1. CsSiCl2F3 (R3): r²SCAN+rVV10 magnetic moment 0.0 μB per atom
2. B20 ReSi: r2SCAN magnetic moment 0.0 μB per atom
3. Sc2WN4 (Pnma): HSEsol magnetic moment 0.0 μB per atom
4. Cs3AlP2 (C2/m): r²SCAN+rVV10 magnetic moment 0.0 μB per atom
5. Nb2AuC (Cmcm): r2SCAN magnetic moment 0.0 μB per atom
6. Sc2SeS2 (Immm): HSE06 magnetic moment 0.0 μB per atom
7. Cu2CdGeSe2S2 (C2): r²SCAN+rVV10 magnetic moment 0.0 μB per atom
8. Li5Ni3N3 (P-62m): r2SCAN magnetic moment 0.0 μB per atom
9. Ba2Rh2In (C2/c): r2SCAN magnetic moment 0.0 μB per atom
10. K2Ru3CuP4 (P-4m2): r2SCAN magnetic moment 0.0 μB per atom
11. Mg6ScHf5N12 (F222): r2SCAN magnetic moment 0.0 μB per atom
12. Hf2Ge3Si (Amm2): r2SCAN magnetic moment 0.0 μB per atom
13. Sc3Ti13C8 (P-3m1): r2SCAN magnetic moment 0.0 μB per atom
14. NpNbC2 (R-3m): r2SCAN magnetic moment 0.0 μB per atom
15. Cu2HfCl6 (R-3): HSE06+D3 magnetic moment 0.0 μB per atom
16. ordered Ga0.25Al0.75P (P3m1): r2SCAN magnetic moment 0.0 μB per atom
17. NbB2 (C2/m): r2SCAN magnetic moment 0.0 μB per atom
18. Sr26SiO27 (R3m): r2SCAN magnetic moment 0.0 μB per atom
19. Sc6InHf2As3S9 (P-3m1): r2SCAN magnetic moment 0.0 μB per atom
20. Cs4Mn15S21 (C2/m): r2SCAN magnetic moment 0.0 μB per atom
21. Cu6Sn5 (C2/c): r²SCAN+rVV10 magnetic moment 0.0 μB per atom
22. Mg2ZnBeSe4 (I-4): r2SCAN magnetic moment 0.0 μB per atom
23. BiSbTe (Pnma): r²SCAN+rVV10 magnetic moment 0.0 μB per atom
24. Rb2MoO4 (Fd-3m): r²SCAN+rVV10 magnetic moment 0.0 μB per atom